Calculated properties

Yb2NCl3 (#2) by r²SCAN → formation energy from the elements -2.1 eV per atom
ScSe (#194) by r²SCAN → formation energy from the elements -1.7 eV per atom
Heusler Pd2TiAl by r²SCAN → formation energy from the elements -0.8 eV per atom
NaPtI4 (#12) by r2SCAN+rVV10 → formation energy from the elements -0.5 eV per atom
quaternary Heusler MnFeCoGe by r²SCAN → formation energy from the elements -0.1 eV per atom
Rb2SrTlSb2 (#26) by r2SCAN+rVV10 → formation energy from the elements -0.7 eV per atom
KFePd3O8 (#8) by r²SCAN → formation energy from the elements -0.9 eV per atom
LuPo (#225) by r2SCAN+rVV10 → formation energy from the elements -0.8 eV per atom
Rh2ZnIn (P4/mmm) by r²SCAN → formation energy from the elements -0.5 eV per atom
DyH2I (#166) by r2SCAN+rVV10 → formation energy from the elements -1.1 eV per atom
TmIr (#221) by r²SCAN → formation energy from the elements -1.0 eV per atom
Cu3Al (Pmmn) by r²SCAN → formation energy from the elements -0.2 eV per atom; vs experiment: Cu3Al (phase not stated): formation enthalpy -16.8 kcal/mol (298 K)
KPbCoBr5 (C2/c) by r2SCAN+U+rVV10 → formation energy from the elements -1.1 eV per atom
La5YAl6 (#71) by r²SCAN → formation energy from the elements -0.4 eV per atom
Mg4CrPd15 (#123) by r²SCAN → formation energy from the elements -0.4 eV per atom
La2Cu5Au5 (#47) by r²SCAN → formation energy from the elements -0.4 eV per atom
ScRhInAl4 (#123) by r²SCAN → formation energy from the elements -0.6 eV per atom
Ta3Mo (Cmmm) by r²SCAN → formation energy from the elements -0.1 eV per atom
SrNp2N4 (Cmcm) by r²SCAN → formation energy from the elements -1.4 eV per atom
Cs2Yb2BiAs (#99) by r2SCAN+rVV10 → formation energy from the elements -0.9 eV per atom
K5OCl (C2/c) by r2SCAN+rVV10 → formation energy from the elements -1.1 eV per atom
RhPt2Cu (#123) by r²SCAN → formation energy from the elements -0.1 eV per atom
C12H30CdI10N6O6 (#2) by r2SCAN+rVV10 → formation energy from the elements -0.4 eV per atom
Ba6Te3SI2 (#12) by r2SCAN+rVV10 → formation energy from the elements -2.0 eV per atom